First-principles data

| Formula | Case | Theory | Remark | Nearest surface Rh distance from adsorbate C [Å] | C–C bond length in the adsorbate [Å] | r(C–O) within the adsorbate [Å] |
|---|---|---|---|---|---|---|
| CCO adsorbed on O-precovered Rh(111) with 7.9 O atoms per nm² | 1.01 nm² cell | rev-vdW-DF2 | the layer rearranges into a higher form than its reference, and a lower one may exist; the search may have missed a lower arrangement of the layer | 2.01 | 1.34 | 1.16 |